DFT results

According to HSE12s, In3Ga4P4As3 (space group R3m) (lattice parameters set to In3Al4P4As3 values) has a calculated band gap of 0.86 eV.